Computed values

Within SevenNet-0 (machine-learned potential), Sn4SSe2Te (space group P2/m) is found to have a formation energy per atom of -0.38 eV per atom.
HfPd6Zn (space group P4/mmm) was studied in r²SCAN, where its theoretical energy band gap equals 0.00 eV.